Computed values

Crystal	System	Method	Remark	Result
monoclinic HfO2 (-111) surface after fluorination (18.3 × 10¹⁴ F atoms/cm²)	surface Hf atom (bonded to 4 O and 4 F; 2.7 Å below the adsorbate-free surface's top heavy atom; one of 3 alike) beside intact adsorbed aniline, adsorbate coverage of 0.76 per nm²	PBEsol ΔSCF on r2SCAN+rVV10 geometries	its lab check passed, but had no case like this; the surface is metastable, as it has a lower form; a bond of the surface opens; less sure for a transition metal in a compound	ΔEB(Hf 4f7/2) relative to the substrate line 0.81 eV
ZnO	Be_Zn center, neutral charge state, defect density 1×10²⁰ cm⁻³	HSE06 (partly with r2SCAN force constants) + T-matrix and Boltzmann transport	the same calculation in r2SCAN missed its lab check	mean phonon-defect scattering rate τ⁻¹ at a frequency of 1.5 THz 1.5 ns⁻¹; mean phonon-defect scattering rate τ⁻¹ at a frequency of 2 THz 4.0 ns⁻¹; mean phonon-defect scattering rate τ⁻¹ at a frequency of 3 THz 20 ns⁻¹; mean phonon-defect scattering rate τ⁻¹ at a frequency of 4 THz 40 ns⁻¹